{"compound": "Ta₃CSe₃", "space_group": "R3̄", "method": "rVV10", "bulk modulus B [GPa]": 64}